Simulation summary

Within transition-state theory on r2SCAN+rVV10, the reaction Zr(NMe2)4 → C8H23N4Zr* + H* (by C-H scission; Zr(NMe2)4 = tetrakis(dimethylamido)zirconium) at a full inhibitor layer of acetylacetone (enol) (bound by Hacac → C5H7O2* + ½ H2; 2.7 per nm²) on clean W(110) (in-plane cell area 1.48 nm², pressure of the gas 10 Pa) (remark: not checked against measurements; a product has no bond to the surface, and might desorb; an unconfirmed saddle; with estimated vibrations) is found to have a log10 k_r (reverse reaction, k_r in s⁻¹) at 250 °C of 4.1.